Calculated properties

We ran DFT (r2SCAN) on Ca3AgZn in P21/m and found that its absorption of a small sphere in water (400 to 700 nm) is 57 μm²/μm³ and its absorption of a small sphere in water (700 to 1350 nm) is 4.3 μm²/μm³. We ran DFT (r2SCAN) on VRhIr2 in Ama2 and found that its absorption of a small sphere in water (400 to 700 nm) is 5.3 μm²/μm³ and its absorption of a small sphere in water (700 to 1350 nm) is 2.2 μm²/μm³. We ran DFT (r2SCAN) on ZnRh5Ca2P2 in P4/mbm and found that its absorption of a small sphere in water (400 to 700 nm) is 19 μm²/μm³ and its absorption of a small sphere in water (700 to 1350 nm) is 5.3 μm²/μm³. When Cu6CaO8 in Fm-3m is calculated with DFT (r2SCAN), the absorption of a small sphere in water (400 to 700 nm) is 19 μm²/μm³ and the absorption of a small sphere in water (700 to 1350 nm) is 11 μm²/μm³. When Y4CoAg3 in P4/mmm is calculated with DFT (r2SCAN), the absorption of a small sphere in water (400 to 700 nm) is 26 μm²/μm³ and the absorption of a small sphere in water (700 to 1350 nm) is 9.6 μm²/μm³. We ran r2SCAN+U on Cs2Cu2IrO6 in R-3m and found that its absorption of a small sphere in water (400 to 700 nm) is 34 μm²/μm³ and its absorption of a small sphere in water (700 to 1350 nm) is 17 μm²/μm³. When AlCuBa2 in R3m is calculated with r2SCAN+rVV10, the absorption of a small sphere in water (400 to 700 nm) is 46 μm²/μm³ and the absorption of a small sphere in water (700 to 1350 nm) is 6.4 μm²/μm³. We ran DFT (r2SCAN) on Au2LaCa in Amm2 and found that its absorption of a small sphere in water (400 to 700 nm) is 34 μm²/μm³ and its absorption of a small sphere in water (700 to 1350 nm) is 5.7 μm²/μm³. When PtIrMg2 in P4/mmm is calculated with DFT (r2SCAN), the absorption of a small sphere in water (400 to 700 nm) is 20 μm²/μm³ and the absorption of a small sphere in water (700 to 1350 nm) is 4.7 μm²/μm³. When AlZnPt2Ni2Ti2 in P-4m2 is calculated with DFT (r2SCAN), the absorption of a small sphere in water (400 to 700 nm) is 12 μm²/μm³ and the absorption of a small sphere in water (700 to 1350 nm) is 7.0 μm²/μm³. We ran r2SCAN+rVV10 on CuAgAs2Se4 in Fmm2 and found that its absorption of a small sphere in water (400 to 700 nm) is 20 μm²/μm³ and its absorption of a small sphere in water (700 to 1350 nm) is 4.2 μm²/μm³. We ran DFT (r2SCAN) on SnV7 in I4/mmm and found that its absorption of a small sphere in water (400 to 700 nm) is 10 μm²/μm³ and its absorption of a small sphere in water (700 to 1350 nm) is 3.9 μm²/μm³.